{"compound": "gas-phase reaction IrF → Ir + F", "method": "a collision-limit estimate on CCSD(T)//PBE0-D3(BJ)", "remark": "not checked against measurements; spin-orbit coupling is treated only roughly; the program warned about an electronic state", "log10 of an upper bound on the high-pressure rate constant in s⁻¹ (200 °C)": -19.7, "log10 of an upper bound on the high-pressure rate constant in s⁻¹ (300 °C)": -13.6, "log10 of an upper bound on the high-pressure rate constant in s⁻¹ (400 °C)": -9.2}
{"compound": "gas-phase reaction NbCl5(thf) → NbCl5 + THF", "system": "thf: tetrahydrofuran", "method": "a collision-limit estimate on CCSD(T)//PBE0-D3(BJ)", "remark": "not checked against measurements", "log10 of an upper bound on the high-pressure rate constant in s⁻¹ (200 °C)": 7.9, "log10 of an upper bound on the high-pressure rate constant in s⁻¹ (300 °C)": 9.8, "log10 of an upper bound on the high-pressure rate constant in s⁻¹ (400 °C)": 11.0}
{"compound": "gas-phase reaction PCl5 → PCl4 + Cl", "method": "a collision-limit estimate on ωB97M-V//PBE0-D3(BJ)", "remark": "not checked against measurements", "log10 of an upper bound on the high-pressure rate constant in s⁻¹ (200 °C)": -7.4, "log10 of an upper bound on the high-pressure rate constant in s⁻¹ (300 °C)": -2.9, "log10 of an upper bound on the high-pressure rate constant in s⁻¹ (400 °C)": 0.2}
{"compound": "the gas-phase reaction SbMe2(NH2) → SbMe2 + NH2", "method": "a collision-limit estimate on ωB97M-V//PBE0-D3(BJ)", "remark": "not checked against measurements", "log10 of an upper bound on the high-pressure rate constant in s⁻¹ (200 °C)": -12.6, "log10 of an upper bound on the high-pressure rate constant in s⁻¹ (300 °C)": -7.3, "log10 of an upper bound on the high-pressure rate constant in s⁻¹ (400 °C)": -3.7}
{"compound": "gas-phase reaction SiCl3(NiPr2) → SiCl3 + NiPr2", "method": "a collision-limit estimate on r²SCAN-D4//PBE0-D3(BJ)", "remark": "not checked against measurements", "log10 of an upper bound on the high-pressure rate constant in s⁻¹ (200 °C)": -19.1, "log10 of an upper bound on the high-pressure rate constant in s⁻¹ (300 °C)": -12.2, "log10 of an upper bound on the high-pressure rate constant in s⁻¹ (400 °C)": -7.4}
{"compound": "gas-phase reaction SeMeCl → SeMe + Cl", "method": "a collision-limit estimate on PBE0-D3(BJ)", "remark": "not checked against measurements", "log10 of an upper bound on the high-pressure rate constant in s⁻¹ (200 °C)": -12.9, "log10 of an upper bound on the high-pressure rate constant in s⁻¹ (300 °C)": -7.8, "log10 of an upper bound on the high-pressure rate constant in s⁻¹ (400 °C)": -4.3}
{"compound": "the gas-phase reaction BBr3(thf) → BBr3 + THF", "system": "thf: tetrahydrofuran", "method": "a collision-limit estimate on ωB97M(2)//PBE0-D3(BJ)", "remark": "not checked against measurements", "log10 of an upper bound on the high-pressure rate constant in s⁻¹ (200 °C)": 9.5, "log10 of an upper bound on the high-pressure rate constant in s⁻¹ (300 °C)": 11.1, "log10 of an upper bound on the high-pressure rate constant in s⁻¹ (400 °C)": 12.2}
{"compound": "gas-phase reaction Ga(nBu)Cl2 → GaCl2 + nBu", "method": "a collision-limit estimate on CCSD(T)//PBE0-D3(BJ)", "remark": "not checked against measurements", "log10 of an upper bound on the high-pressure rate constant in s⁻¹ (200 °C)": -14.2, "log10 of an upper bound on the high-pressure rate constant in s⁻¹ (300 °C)": -8.2, "log10 of an upper bound on the high-pressure rate constant in s⁻¹ (400 °C)": -4.0}